First-principles data

Crystal & Functional & Result \\
\hline
O_Se in free-standing monolayer Janus 2H-MoSSe & rev-vdW-DF2 & stable charge state at midgap Fermi level 0.00 e \\
S_Mo point defect in suspended monolayer 2H-MoS2 & r2SCAN+rVV10 & stable charge state at midgap Fermi level 0.00 e \\
Ti_W point defect in suspended monolayer 2H-WS2 & r2SCAN+rVV10 & stable charge state at midgap Fermi level -1 e \\
free-standing 1T-PtSe2 monolayer with Ir at the Pt site & hybrid DFT (HSE06) & stable charge state at midgap Fermi level -1 e; maximum stable charge state 0.00 e; most negative stable charge state -1 e \\
vacancy of B beside a vacancy of N in free-standing monolayer h-BN & dielectric-dependent range-separated hybrid r2SCAN & stable charge state at midgap Fermi level 0.00 e; maximum stable charge state 1 e; most negative stable charge state -2 e \\
vacancy of Se in free-standing monolayer WSe2 (2H) under 2% biaxial compression & rev-vdW-DF2 & stable charge state at midgap Fermi level 0.00 e \\
isolated gold adatom on an unsupported 2H-MoSe2 monolayer & hybrid DFT (HSE06) & stable charge state at midgap Fermi level 0.00 e; maximum stable charge state 1 e; most negative stable charge state -1 e \\
an adatom of K on free-standing monolayer GaS & r2SCAN+rVV10 & stable charge state at midgap Fermi level 1 e \\